thermal ALD of RuAl on Al-terminated RuAl(100) using RuCl4 followed by AlH3(N(CH3)3), doses: 10 Pa for 2 s then 100 Pa for 10 s, with 5 s purges; a mean-field microkinetic model on RPBE//rev-vdW-DF2 (worse than guessing on published processes) (remark: this model missed its lab check; growth from the precursor alone may be false; some by-products' volatility is assumed; the cycles deposit an excess of the co-reactant's metal, off the film's composition; the amount may depend on the film's assumed reach; the co-reactant alone keeps depositing its own metal); net areal density of Al atoms added per cycle at 300 °C 1300 atoms/nm²; net areal density of Ru atoms added per cycle at 300 °C 7.4 atoms/nm²; net areal density of Al atoms added per cycle at 400 °C 51000 atoms/nm²; net areal density of Ru atoms added per cycle at 400 °C 8.9 atoms/nm²
thermal ALD of IrAl on Al/Ir-terminated IrAl(110) from Ir(EtCp)(cod), then Al(CH3)2Cl, then H2, doses: 10 Pa for 2 s then 100 Pa for 10 s then 100 Pa for 10 s, with 5 s purges, cod: 1,5-cyclooctadiene; a mean-field microkinetic model on RPBE//rev-vdW-DF2 (worse than guessing on published processes) (remark: this model missed its lab check; the model has no sink for the precursor's carbon, so any that stays limits growth; saturation is unsure, as dense layers rebuild the surface; no growth of IrAl; that may be false, as this functional puts deposition too far uphill; not yet steady); net areal density of Al atoms added per cycle at 200 °C 0.070 atoms/nm²; net areal density of Ir atoms added per cycle at 200 °C 0.00 atoms/nm²
thermal ALD of NiAl on Al/Ni-terminated NiAl(110) from Ni(CH2CHCH2)Cp, then Al(CH3)3, then H2, doses: 10 Pa for 2 s then 100 Pa for 10 s then 100 Pa for 10 s, with 5 s purges; a mean-field microkinetic model on RPBE//rev-vdW-DF2 (worse than guessing on published processes) (remark: this model missed its lab check; the model has no sink for the precursor's carbon, so any that stays limits growth; the cycles deposit an excess of the co-reactant's metal, with solid C favoured; the co-reactant alone keeps depositing its own metal); net areal density of Al atoms added per cycle at 400 °C 1.1 atoms/nm²; net areal density of Ni atoms added per cycle at 400 °C 0.00 atoms/nm²
thermal ALD cycle ScCl3 → purge → Al(CH3)2Cl → purge → H2 → purge for Al3Sc on the Al/Sc-terminated (111) surface of Al3Sc, doses: 10 Pa for 2 s then 100 Pa for 10 s then 100 Pa for 10 s, with 5 s purges; a mean-field microkinetic model on r²SCAN+rVV10//rev-vdW-DF2 (worse than guessing on published processes) (remark: this model missed its lab check; saturation is unsure, as dense layers rebuild the surface; no growth of Al3Sc, with solid C favoured; that may be false, as this functional puts deposition too far uphill); net areal density of Al atoms added per cycle at 200 °C 0.00 atoms/nm²; net areal density of Sc atoms added per cycle at 200 °C 0.00 atoms/nm²
thermal ALD of Al3Ti on Al-terminated Al3Ti(110) from Ti(N(CH3)2)3Cp, then Al(CH3)2Cl, then H2, doses: 10 Pa for 2 s then 100 Pa for 10 s then 100 Pa for 10 s, with 5 s purges; a mean-field microkinetic model on RPBE//rev-vdW-DF2 (worse than guessing on published processes) (remark: this model missed its lab check; the model has no sink for the precursor's carbon, so any that stays limits growth; saturation is unsure, as dense layers rebuild the surface; the cycles deposit an excess of the co-reactant's metal, with solid C favoured; the co-reactant alone keeps depositing its own metal); net areal density of Al atoms added per cycle at 400 °C 69 atoms/nm²; net areal density of Ti atoms added per cycle at 400 °C 0.00 atoms/nm²
thermal ALD cycle Co(CO)3(NO) → purge → Al(CH3)2Cl → purge → H2 → purge for CoAl on the Al/Co-terminated (110) surface of CoAl, doses: 10 Pa for 2 s then 100 Pa for 10 s then 100 Pa for 10 s, with 5 s purges; a mean-field microkinetic model on RPBE//rev-vdW-DF2 (worse than guessing on published processes) (remark: this model missed its lab check; growth from the precursor alone may be false; the model has no sink for the precursor's carbon, so any that stays limits growth; saturation is unsure, as dense layers rebuild the surface; no growth of CoAl, with solid AlN favoured; that may be false, as this functional puts deposition too far uphill); net areal density of Al atoms added per cycle at 100 °C 0.00 atoms/nm²; net areal density of Co atoms added per cycle at 100 °C 0.00 atoms/nm²
Al3Ta film grown by thermal ALD from successive Ta(CH3)3Cl2, AlI3 and H2 exposures, in that order, on Al-terminated Al3Ta(110), doses: 10 Pa for 2 s then 100 Pa for 10 s then 100 Pa for 10 s, with 5 s purges; a mean-field microkinetic model on rev-vdW-DF2 (worse than guessing on published processes) (remark: this model missed its lab check; growth from the precursor alone may be false; the model has no sink for the precursor's carbon, so any that stays limits growth; saturation is unsure, as dense layers rebuild the surface; no growth of Al3Ta; that may be false, as this functional puts deposition too far uphill; not yet steady); net areal density of Al atoms added per cycle at 100 °C -0.022 atoms/nm²; net areal density of Ta atoms added per cycle at 100 °C 0.013 atoms/nm²
thermal ALD of CuAl2 on Al-terminated θ-CuAl2(001) from [Cu(Me-amd)]2, then Al(CH3)2Cl, then H2, doses: 10 Pa for 2 s then 100 Pa for 10 s then 100 Pa for 10 s, with 5 s purges, Me-amd: N,N'-dimethylacetamidinate; a mean-field microkinetic model on RPBE//rev-vdW-DF2 (worse than guessing on published processes) (remark: this model missed its lab check; growth from the precursor alone may be false; the precursor already loosens a ligand as it lands; the model has no sink for the precursor's carbon, so any that stays limits growth; saturation is unsure, as dense layers rebuild the surface; growth, off the film's composition, with solid AlN favoured; the co-reactant alone keeps depositing its own metal); net areal density of Al atoms added per cycle at 300 °C 3.2 atoms/nm²; net areal density of Cu atoms added per cycle at 300 °C 0.38 atoms/nm²
thermal ALD of RhAl on Al/Rh-terminated RhAl(110) from [RhCl(PF3)2]2, then AlH(CH3)2, doses: 10 Pa for 2 s then 100 Pa for 10 s, with 5 s purges; a mean-field microkinetic model on rev-vdW-DF2 (worse than guessing on published processes) (remark: this model missed its lab check; growth from the precursor alone may be false; self-limited growth, off the film's composition); net areal density of Al atoms added per cycle at 100 °C 0.45 atoms/nm²; net areal density of Rh atoms added per cycle at 100 °C 24 atoms/nm²
thermal ALD of TiAl on Al-terminated γ-TiAl(110) from TiCpCl3, then AlCl3, then H2, doses: 10 Pa for 2 s then 100 Pa for 10 s then 100 Pa for 10 s, with 5 s purges; a mean-field microkinetic model on RPBE//rev-vdW-DF2 (worse than guessing on published processes) (remark: this model missed its lab check; the model has no sink for the precursor's carbon, so any that stays limits growth; saturation is unsure, as dense layers rebuild the surface; no growth of TiAl; that may be false, as this functional puts deposition too far uphill); net areal density of Al atoms added per cycle at 200 °C -0.10 atoms/nm²; net areal density of Ti atoms added per cycle at 200 °C -0.10 atoms/nm²